When a (100) slab of VO2 (vanadium dioxide) in P-1 (film thickness 4.6 Å) is calculated with DFT (PBEsol), the maximum local spin moment is 0.820 μB.
When the (11-20) IrPd5 surface in P-6m2 (film thickness 5.5 Å) is calculated with vdW-DF3-opt2, the workfunction is 5.34 eV.